Calculated properties

Formula	Space group	System	experiment	Method	Remark	Energy of formation [eV/atom]
Mg5Zr3Ta	Imm2	-	-	PBEsol	-	0.07
intermetallic Ti3Al	Pmmn	-	Ti3Al (P63/mmc): formation enthalpy = -23.5 kcal/mol (298 K)	LDA	doubtful: it includes the strain energy of another functional's geometry	-0.25
Ga7N3Sb2As2	P1	-	-	PBEsol	-	-0.13
A15 Ta3Pt	-	-	-	SCAN+rVV10	doubtful: it includes the strain energy of another functional's geometry	-0.58
Ta2W2S7Se	Cm	2D sheet, 1 monolayer	-	r2SCAN	doubtful: it includes the strain energy of another functional's geometry	-1.02
intermetallic TaNbMo2	P4/mmm	-	-	r2SCAN	-	-0.17
intermetallic Pd6NiSn	P4/mmm	-	-	PBEsol	-	-0.23
intermetallic Ru4IrNi2	P3m1	-	-	PBEsol	-	0.07
Si8Se3S	Cm	-	-	rev-vdW-DF2	doubtful: it relaxed to a cell whose proportions differ from the given one's by over 8%	-0.18
Pt3AuB4 (platinum gold boride)	C222	-	-	PBEsol	-	0.05
BeZnSi2As4	C2	-	-	PBEsol	-	-0.17
Ba2Cu3AgO4 (barium copper silver oxide)	C2/m	-	-	r2SCAN	-	-1.48
VCrMnSi (vanadium chromium manganese silicide)	F-43m	-	-	r2SCAN-L	doubtful: it includes the strain energy of another functional's geometry	-0.38
Ti6N5 (titanium nitride)	C2/m	-	-	PBEsol	-	-1.86
MnCoFe2Pt4Pd2Ni2	Pm	-	-	HSE06	doubtful: it includes the strain energy of another functional's geometry	-0.32
HfTi3O8 (hafnium titanium oxide)	Immm	-	-	PBEsol	-	-3.19
intermetallic WCo5Al4	P4/mmm	-	-	HSE06	doubtful: it includes the strain energy of another functional's geometry	-0.27
intermetallic Ir3Zn7	C2/m	-	-	HSE06	doubtful: it includes the strain energy of another functional's geometry	-0.27
Pb2SeTe	P4/nmm	-	-	HSE06	-	-0.52
SrCa2Ir	Cmcm	-	-	r2SCAN+SOC	doubtful: it includes the strain energy of another functional's geometry	-0.24
intermetallic NiAu4Sn10	R-3m	-	-	WC	doubtful: it includes the strain energy of another functional's geometry	-0.09
Ta3Nb5N6 (tantalum niobium nitride)	Amm2	-	-	TM	doubtful: it includes the strain energy of another functional's geometry	-1.08
Co6HfZr2Si6 (cobalt hafnium zirconium silicide)	I4/mmm	-	-	r2SCAN+rVV10	-	-0.75
intermetallic Ni9Hf4Ti5	P31m	-	-	OFR2	doubtful: it includes the strain energy of another functional's geometry	-0.40
Mo3S3SeTe2	Cm	2D sheet, 1 monolayer	-	vdW-DF3-opt1	doubtful: it includes the strain energy of another functional's geometry	-0.64
intermetallic Ta5NbW	Cm	-	-	PET-OMAD-S (machine-learned potential)	-	-0.03
intermetallic LaInAl	Pnma	-	-	PBEsol	-	-0.49
TaNb7O12 (tantalum niobium oxide)	R3	-	-	HSE06	-	-2.55
CdZn2O3	Cmc21	-	-	PBEsol+D3	doubtful: it includes the strain energy of another functional's geometry	-1.31
FrK2NbO4 (francium potassium niobium oxide)	I-42m	-	-	r2SCAN	-	-2.37
CaZnAsCl	R-3m	sheet, 1 layer	-	PET-OMAD-S+D3(BJ) (machine-learned potential)	-	-1.31
GaAlS3 (gallium aluminum sulfide)	Pnma	-	-	r2SCAN	-	-1.06